Relaxed structures from a DFT study of Sn on Ga's site at the Ga core of the Lomer edge dislocation in GaAs (F-43m)

They can include metastable forms and reference structures, such as a clean host or a free molecule. Learned potentials proposed many of the starting structures, and made any amorphous part.

The defect in the dipole's cell (As280Ga279Sn, charge -1), relaxed in r2SCAN:
560
Lattice="19.9079 -20.1493 -2.0116 19.9108 20.1493 1.9971 0 0 16.0337" pbc="T T T"
Ga 19.93 -18.004 -0.01
As 22.022 -16.556 -0.011
As 18.077 -16.49 -0.006
Ga 24.435 -12.276 -0.011
Ga 20.45 -12.238 -0.007
Ga 16.547 -12.143 -0.008
Ga 12.632 -11.983 -0.005
As 26.511 -10.886 -0.013
As 18.534 -10.752 -0.008
As 22.46 -10.802 -0.008
As 10.616 -10.675 -0.005
As 14.638 -10.679 -0.006
Ga 8.633 -6.681 -0.004
Ga 12.601 -6.677 -0.005
Ga 16.505 -6.565 -0.007
Ga 20.381 -6.474 -0.008
Ga 24.396 -6.463 -0.01
Ga 28.487 -6.388 -0.011
Ga 32.562 -6.39 -0.012
As 10.614 -5.365 -0.005
As 6.724 -5.231 -0.005
As 14.508 -5.227 -0.006
As 18.363 -5.04 -0.008
As 22.329 -5.026 -0.01
As 26.371 -4.977 -0.008
As 34.678 -4.979 -0.016
As 30.524 -4.873 -0.012
Ga 9.418 -1.271 -0.015
Ga 11.853 -1.248 -0.003
Ga 5.49 -0.865 -0.01
Ga 15.702 -0.834 -0.01
Ga 1.514 -0.749 -0.003
Ga 19.706 -0.742 -0.009
Ga 23.742 -0.697 -0.007
Ga 37.305 -0.699 -0.017
Ga 27.799 -0.626 -0.011
Ga 33.251 -0.627 -0.012
As 19.542 -19.402 1.995
Ga 18.302 -15.083 1.998
Ga 22.254 -15.138 1.998
As 20.336 -13.657 1.998
As 24.337 -13.725 1.998
As 16.475 -13.518 1.997
Ga 18.536 -9.359 1.996
Ga 22.467 -9.357 1.997
Ga 26.507 -9.396 1.994
Ga 30.525 -9.398 1.994
Ga 10.617 -9.335 2
Ga 14.63 -9.334 1.998
As 8.606 -8.019 2.001
As 12.625 -8.018 1.999
As 16.581 -7.934 1.998
As 20.477 -7.898 1.996
As 24.475 -7.925 1.995
As 28.508 -7.886 1.993
Ga 10.615 -4.034 2
Ga 6.843 -3.876 2.001
Ga 14.397 -3.868 1.999
Ga 18.175 -3.628 1.997
Ga 22.144 -3.594 1.995
Ga 26.238 -3.516 1.996
Ga 34.809 -3.519 1.989
Ga 30.525 -3.37 1.993
As 8.785 -2.514 1.998
As 12.445 -2.522 2.001
As 5.104 -2.241 2.001
As 16.121 -2.221 1.998
As 20.058 -2.147 1.996
As 24.069 -2.118 1.998
As 36.978 -2.119 1.987
As 28.224 -2.012 1.993
As 32.825 -2.013 1.992
Sn 8.237 1.937 2
Ga 13.152 1.88 1.999
Ga 3.995 2.076 2.003
Ga 17.206 2.095 1.996
Ga 21.204 2.146 1.998
Ga 25.114 2.214 1.994
Ga 35.937 2.213 1.991
Ga 28.788 2.675 1.996
Ga 32.256 2.667 1.989
As 10.748 3.186 1.999
As 6.139 3.541 2.001
As 15.029 3.482 1.998
As 19.112 3.587 1.999
As 23.062 3.657 1.995
As 26.767 3.934 1.996
As 34.279 3.928 1.99
As 30.525 4.271 1.993
Ga 8.603 7.733 2
Ga 12.634 7.728 2
Ga 16.708 7.863 1.999
Ga 20.692 7.909 1.996
Ga 24.594 8.008 1.996
Ga 28.511 8.167 1.993
As 10.619 9.244 2
As 14.634 9.259 2
As 18.68 9.342 1.996
As 22.607 9.398 1.996
As 26.503 9.47 1.994
Ga 24.637 13.581 1.994
Ga 16.745 13.682 1.998
Ga 20.757 13.669 1.995
As 18.811 15.121 1.997
As 22.775 15.103 1.992
Ga 19.943 -18.001 3.999
As 22.041 -16.562 3.999
As 18.083 -16.491 4.002
Ga 24.432 -12.275 4.005
Ga 20.449 -12.238 4.002
Ga 16.546 -12.142 4.001
Ga 12.631 -11.983 4.003
As 26.51 -10.887 3.997
As 18.533 -10.752 4.001
As 22.459 -10.801 4.002
As 10.616 -10.675 4.004
As 14.638 -10.679 4.002
Ga 8.633 -6.681 4.006
Ga 12.601 -6.676 4.002
Ga 16.506 -6.565 4.002
Ga 20.381 -6.474 4.001
Ga 24.396 -6.463 3.999
Ga 28.487 -6.388 3.998
Ga 32.563 -6.39 3.997
As 10.614 -5.365 4.004
As 6.725 -5.23 4.007
As 14.508 -5.227 4.003
As 18.363 -5.04 4.002
As 22.329 -5.026 3.999
As 26.371 -4.976 4.001
As 34.678 -4.978 3.993
As 30.525 -4.873 3.997
Ga 9.419 -1.271 4.011
Ga 11.853 -1.247 4.006
Ga 5.489 -0.865 4.013
Ga 15.703 -0.834 4.006
Ga 1.515 -0.749 4.01
Ga 19.706 -0.742 4.001
Ga 23.742 -0.697 4.002
Ga 37.306 -0.699 3.992
Ga 27.799 -0.626 3.997
Ga 33.251 -0.626 3.997
As 13.503 0.515 4.014
As 3.658 0.693 4.018
As 17.565 0.695 4.002
As 21.596 0.747 4.003
As 25.616 0.838 3.998
As 35.436 0.838 3.996
As 29.275 1.339 4
As 31.764 1.331 3.994
Ga 10.631 4.676 4.045
Ga 6.4 4.946 4.039
Ga 14.84 4.914 4.01
Ga 18.888 5.008 4.004
Ga 22.84 5.065 4
Ga 26.678 5.304 4
Ga 34.371 5.299 3.994
Ga 30.526 5.569 3.997
As 8.585 6.225 4.007
As 12.665 6.226 4.009
As 16.801 6.412 4.005
As 20.806 6.49 4
As 24.663 6.634 4.001
As 28.517 6.835 3.998
As 32.535 6.834 3.996
Ga 14.635 10.749 4.006
Ga 18.673 10.786 4.001
Ga 22.604 10.79 4.001
Ga 26.513 10.813 3.999
As 16.667 12.222 4.002
As 20.662 12.248 4.001
As 24.561 12.214 3.999
As 12.634 12.262 4.004
Ga 22.954 16.508 3.999
Ga 18.992 16.551 4.002
As 21.079 17.999 4.001
As 7.728 0.462 4.112
As 19.549 -19.401 6.003
Ga 18.304 -15.083 6.006
Ga 22.258 -15.137 6.003
As 20.337 -13.659 6.005
As 24.345 -13.736 6.002
As 16.476 -13.519 6.005
Ga 18.536 -9.359 6.005
Ga 22.466 -9.356 6.006
Ga 26.507 -9.396 6.002
Ga 30.525 -9.399 6.003
Ga 10.617 -9.335 6.008
Ga 14.629 -9.334 6.006
As 8.606 -8.02 6.01
As 12.625 -8.017 6.007
As 16.581 -7.933 6.006
As 20.476 -7.898 6.005
As 24.474 -7.924 6.004
As 28.509 -7.886 6.001
Ga 10.622 -4.038 6.012
Ga 6.841 -3.871 6.01
Ga 14.396 -3.867 6.007
Ga 18.175 -3.628 6.007
Ga 22.144 -3.593 6.003
Ga 26.238 -3.516 6.005
Ga 34.81 -3.518 5.998
Ga 30.526 -3.369 6.001
As 8.792 -2.523 6.019
As 12.445 -2.519 6.012
As 5.107 -2.232 6.027
As 16.121 -2.221 6.011
As 20.058 -2.146 6.005
As 24.069 -2.118 6.007
As 36.98 -2.119 5.996
As 28.224 -2.011 6.002
As 32.826 -2.013 6.001
Ga 13.071 1.908 6.013
Ga 4.048 2.102 6.02
Ga 17.189 2.098 6.006
Ga 21.199 2.147 6.007
Ga 25.112 2.214 6.003
Ga 35.941 2.214 6
Ga 28.788 2.676 6.005
Ga 32.258 2.668 5.997
As 10.624 3.111 6.014
As 6.241 3.472 6.016
As 15 3.47 6.009
As 19.102 3.585 6.008
As 23.059 3.656 6.004
As 26.766 3.933 6.004
As 34.281 3.927 5.998
As 30.526 4.271 6.001
Ga 8.602 7.729 6.017
Ga 12.638 7.728 6.017
Ga 16.709 7.864 6.01
Ga 20.693 7.909 6.005
Ga 24.594 8.008 6.005
Ga 28.511 8.167 6.002
As 10.619 9.242 6.01
As 14.635 9.261 6.011
As 18.681 9.343 6.005
As 22.607 9.398 6.005
As 26.503 9.47 6.003
Ga 24.637 13.581 6.003
Ga 16.745 13.683 6.007
Ga 20.757 13.669 6.006
As 18.811 15.121 6.007
As 22.775 15.103 6.006
Ga 8.199 1.942 6.055
Ga 19.945 -18 8.007
As 22.043 -16.563 8.006
As 18.084 -16.492 8.01
Ga 24.435 -12.281 8.006
Ga 20.45 -12.238 8.009
Ga 16.547 -12.143 8.009
Ga 12.632 -11.983 8.011
As 26.51 -10.889 8.004
As 18.534 -10.753 8.009
As 22.461 -10.804 8.009
As 10.616 -10.676 8.012
As 14.638 -10.679 8.01
Ga 8.633 -6.679 8.014
Ga 12.603 -6.678 8.012
Ga 16.505 -6.564 8.011
Ga 20.38 -6.473 8.009
Ga 24.395 -6.462 8.007
Ga 28.487 -6.388 8.006
Ga 32.563 -6.389 8.005
As 10.617 -5.368 8.016
As 6.726 -5.228 8.016
As 14.507 -5.227 8.012
As 18.363 -5.039 8.011
As 22.329 -5.025 8.008
As 26.372 -4.976 8.009
As 34.679 -4.978 8.002
As 30.525 -4.872 8.005
Ga 9.405 -1.236 8.015
Ga 11.84 -1.24 8.014
Ga 5.545 -0.82 8.019
Ga 15.69 -0.825 8.011
Ga 1.53 -0.741 8.017
Ga 19.702 -0.74 8.009
Ga 23.74 -0.696 8.01
Ga 37.311 -0.697 8
Ga 27.799 -0.626 8.006
Ga 33.253 -0.626 8.005
As 7.751 0.528 8.025
As 13.488 0.526 8.015
As 3.674 0.698 8.019
As 17.559 0.696 8.01
As 21.592 0.747 8.011
As 25.614 0.838 8.007
As 35.439 0.838 8.004
As 29.276 1.339 8.009
As 31.765 1.331 8.002
Ga 10.618 4.643 8.021
Ga 6.405 4.922 8.02
Ga 14.832 4.914 8.014
Ga 18.885 5.008 8.012
Ga 22.838 5.065 8.008
Ga 26.677 5.304 8.008
Ga 34.372 5.299 8.003
Ga 30.526 5.569 8.006
As 8.584 6.216 8.015
As 12.652 6.213 8.013
As 16.797 6.409 8.013
As 20.804 6.489 8.008
As 24.663 6.633 8.009
As 28.517 6.834 8.006
As 32.535 6.833 8.004
Ga 14.636 10.75 8.015
Ga 18.674 10.787 8.01
Ga 22.605 10.79 8.01
Ga 26.513 10.813 8.007
As 16.668 12.222 8.012
As 20.663 12.248 8.011
As 24.562 12.215 8.008
As 12.634 12.262 8.013
Ga 22.961 16.513 8.013
Ga 18.995 16.553 8.011
As 21.083 18 8.013
As 19.549 -19.401 10.01
Ga 18.303 -15.082 10.014
Ga 22.258 -15.137 10.008
As 20.337 -13.659 10.013
As 24.345 -13.736 10.009
As 16.476 -13.519 10.013
Ga 18.536 -9.359 10.013
Ga 22.467 -9.356 10.011
Ga 26.507 -9.396 10.007
Ga 30.525 -9.399 10.008
Ga 10.617 -9.335 10.016
Ga 14.631 -9.336 10.015
As 8.606 -8.02 10.017
As 12.626 -8.02 10.016
As 16.581 -7.933 10.014
As 20.476 -7.898 10.012
As 24.474 -7.924 10.011
As 28.509 -7.886 10.009
Ga 10.618 -4.031 10.016
Ga 6.844 -3.863 10.018
Ga 14.393 -3.865 10.015
Ga 18.172 -3.625 10.014
Ga 22.143 -3.593 10.012
Ga 26.238 -3.516 10.013
Ga 34.812 -3.517 10.006
Ga 30.526 -3.369 10.009
As 8.793 -2.513 10.015
As 12.443 -2.516 10.017
As 5.117 -2.217 10.018
As 16.117 -2.217 10.015
As 20.056 -2.145 10.013
As 24.068 -2.117 10.015
As 36.983 -2.118 10.004
As 28.225 -2.011 10.01
As 32.827 -2.012 10.009
Ga 8.19 1.92 10.018
Ga 13.057 1.912 10.016
Ga 4.054 2.106 10.02
Ga 17.184 2.1 10.013
Ga 21.197 2.148 10.015
Ga 25.111 2.214 10.011
Ga 35.942 2.214 10.008
Ga 28.788 2.676 10.013
Ga 32.258 2.668 10.006
As 10.619 3.107 10.016
As 6.244 3.471 10.018
As 14.995 3.468 10.015
As 19.1 3.585 10.016
As 23.058 3.656 10.012
As 26.766 3.933 10.012
As 34.281 3.927 10.007
As 30.526 4.271 10.01
Ga 8.602 7.726 10.017
Ga 12.633 7.721 10.017
Ga 16.707 7.862 10.016
Ga 20.692 7.908 10.013
Ga 24.593 8.008 10.013
Ga 28.511 8.166 10.01
As 10.618 9.241 10.017
As 14.632 9.257 10.018
As 18.68 9.341 10.013
As 22.607 9.397 10.013
As 26.503 9.469 10.011
Ga 24.639 13.583 10.013
Ga 16.747 13.684 10.016
Ga 20.759 13.671 10.015
As 18.813 15.122 10.016
As 22.778 15.105 10.016
Ga 19.942 -18.001 12.014
As 22.041 -16.562 12.012
As 18.083 -16.491 12.018
Ga 24.432 -12.275 12.007
Ga 20.449 -12.238 12.016
Ga 16.546 -12.143 12.017
Ga 12.632 -11.983 12.02
As 26.51 -10.887 12.011
As 18.533 -10.752 12.017
As 22.458 -10.801 12.015
As 10.616 -10.676 12.021
As 14.638 -10.679 12.02
Ga 8.632 -6.679 12.021
Ga 12.603 -6.679 12.019
Ga 16.505 -6.565 12.018
Ga 20.381 -6.474 12.016
Ga 24.395 -6.463 12.015
Ga 28.487 -6.388 12.013
Ga 32.563 -6.39 12.012
As 10.617 -5.368 12.017
As 6.726 -5.228 12.019
As 14.507 -5.227 12.019
As 18.363 -5.039 12.017
As 22.329 -5.026 12.015
As 26.371 -4.976 12.017
As 34.679 -4.978 12.009
As 30.525 -4.873 12.013
Ga 9.405 -1.236 12.016
Ga 11.839 -1.239 12.021
Ga 5.545 -0.82 12.018
Ga 15.69 -0.825 12.018
Ga 1.53 -0.741 12.024
Ga 19.702 -0.741 12.017
Ga 23.74 -0.696 12.019
Ga 37.311 -0.697 12.008
Ga 27.799 -0.626 12.014
Ga 33.253 -0.625 12.014
As 7.751 0.527 12.01
As 13.488 0.526 12.017
As 3.675 0.698 12.022
As 17.559 0.696 12.016
As 21.593 0.747 12.019
As 25.614 0.838 12.015
As 35.44 0.838 12.012
As 29.275 1.34 12.017
As 31.765 1.331 12.011
Ga 10.618 4.643 12.012
Ga 6.405 4.922 12.016
Ga 14.832 4.914 12.016
Ga 18.885 5.008 12.019
Ga 22.838 5.065 12.016
Ga 26.677 5.304 12.017
Ga 34.372 5.299 12.011
Ga 30.526 5.569 12.014
As 8.584 6.216 12.019
As 12.652 6.213 12.019
As 16.797 6.409 12.02
As 20.804 6.489 12.017
As 24.663 6.633 12.017
As 28.517 6.834 12.015
As 32.536 6.833 12.013
Ga 14.636 10.749 12.02
Ga 18.673 10.786 12.017
Ga 22.605 10.79 12.017
Ga 26.513 10.813 12.015
As 16.667 12.222 12.019
As 20.663 12.247 12.017
As 24.562 12.214 12.016
As 12.634 12.262 12.02
Ga 22.97 16.523 12.016
Ga 18.998 16.555 12.019
As 21.087 18.003 12.018
As 19.541 -19.402 14.018
Ga 18.302 -15.083 14.022
Ga 22.253 -15.138 14.013
As 20.335 -13.657 14.021
As 24.337 -13.726 14.013
As 16.475 -13.518 14.022
Ga 18.536 -9.359 14.021
Ga 22.467 -9.357 14.021
Ga 26.507 -9.396 14.015
Ga 30.525 -9.398 14.016
Ga 10.617 -9.335 14.025
Ga 14.629 -9.334 14.024
As 8.606 -8.02 14.025
As 12.625 -8.017 14.024
As 16.581 -7.933 14.023
As 20.476 -7.898 14.021
As 24.475 -7.925 14.019
As 28.508 -7.886 14.017
Ga 10.621 -4.039 14.021
Ga 6.841 -3.872 14.025
Ga 14.395 -3.867 14.023
Ga 18.175 -3.628 14.021
Ga 22.144 -3.593 14.02
Ga 26.238 -3.516 14.021
Ga 34.81 -3.518 14.014
Ga 30.526 -3.37 14.017
As 8.791 -2.524 14.012
As 12.444 -2.519 14.022
As 5.107 -2.232 14.01
As 16.121 -2.221 14.019
As 20.057 -2.146 14.02
As 24.069 -2.118 14.023
As 36.98 -2.119 14.011
As 28.224 -2.012 14.018
As 32.826 -2.013 14.017
Ga 8.199 1.942 13.98
Ga 13.071 1.907 14.019
Ga 4.048 2.102 14.022
Ga 17.189 2.098 14.02
Ga 21.198 2.147 14.023
Ga 25.112 2.214 14.019
Ga 35.941 2.214 14.017
Ga 28.788 2.676 14.022
Ga 32.258 2.668 14.015
As 10.624 3.111 14.018
As 6.24 3.472 14.02
As 15 3.469 14.02
As 19.102 3.585 14.024
As 23.059 3.656 14.02
As 26.766 3.933 14.021
As 34.281 3.927 14.015
As 30.526 4.271 14.018
Ga 8.602 7.73 14.016
Ga 12.637 7.728 14.016
Ga 16.709 7.863 14.022
Ga 20.693 7.908 14.02
Ga 24.594 8.008 14.021
Ga 28.511 8.166 14.019
As 10.619 9.242 14.023
As 14.635 9.26 14.024
As 18.681 9.342 14.021
As 22.607 9.397 14.021
As 26.503 9.469 14.019
Ga 24.639 13.583 14.019
Ga 16.746 13.683 14.023
Ga 20.758 13.671 14.02
As 18.812 15.121 14.022
As 22.777 15.105 14.016
As 7.727 0.462 15.922
As 13.502 0.515 16.017
As 3.658 0.693 16.023
As 17.565 0.695 16.024
As 21.595 0.747 16.027
As 25.615 0.838 16.023
As 35.436 0.838 16.021
As 29.275 1.339 16.025
As 31.764 1.331 16.019
Ga 10.631 4.676 15.987
Ga 6.4 4.946 15.997
Ga 14.84 4.914 16.02
Ga 18.888 5.007 16.027
Ga 22.84 5.065 16.024
Ga 26.678 5.304 16.025
Ga 34.371 5.299 16.019
Ga 30.526 5.569 16.022
As 8.585 6.225 16.027
As 12.665 6.226 16.024
As 16.801 6.412 16.028
As 20.806 6.489 16.025
As 24.663 6.633 16.025
As 28.517 6.834 16.023
As 32.535 6.834 16.021
Ga 14.635 10.749 16.029
Ga 18.673 10.786 16.025
Ga 22.605 10.79 16.025
Ga 26.513 10.813 16.023
As 16.667 12.222 16.027
As 20.663 12.248 16.024
As 24.561 12.215 16.023
As 12.634 12.262 16.029
Ga 22.96 16.513 16.02
Ga 18.994 16.552 16.026
As 21.082 18 16.023
